With MACE-MPA-0 (machine-learned potential), we obtain for A-La2O3 (uniaxially strained by -0.75% along [1-100]) a lowest optical phonon at the zone centre (negative if imaginary) of 90.48 cm⁻¹. With GGA-PBEsol, we obtain for monoclinic GeSi3O8 (C2/m) ((100) in-plane biaxial strain of +2%, no out-of-plane cell relaxation) a lowest optical phonon at the zone centre (negative if imaginary) of 217.4 cm⁻¹, a mean electronic relative permittivity of 3.778 and a long-wavelength refractive index (mean over directions) of 1.944. Calculations on tetragonal Mg4AlNbO8 (I-4) with MACE-MPA-0+D3(BJ) (machine-learned potential) yield a lowest optical phonon at the zone centre (negative if imaginary) of 97.82 cm⁻¹. With PET-OMAD-S (machine-learned potential), we obtain for orthorhombic Y2ScAlN4 (Pmm2) a lowest optical phonon at the zone centre (negative if imaginary) of -280.3 cm⁻¹. Calculations on cubic KSc3VP4 (P-43m) with PET-OMat-S (machine-learned potential) yield a lowest optical phonon at the zone centre (negative if imaginary) of 93.80 cm⁻¹. With r²SCAN, we obtain for ZrN (P63/mmc) a lowest optical phonon at the zone centre (negative if imaginary) of 187.1 cm⁻¹. Calculations on an atomically thin sheet of SnPtSe4 (-1% in-plane biaxial strain) with PET-MAD-S 1.6 (machine-learned potential) yield a lowest optical phonon at the zone centre (negative if imaginary) of 77.94 cm⁻¹. With r²SCAN, we obtain for InAlSb2 (P3m1) a lowest optical phonon at the zone centre (negative if imaginary) of 40.38 cm⁻¹.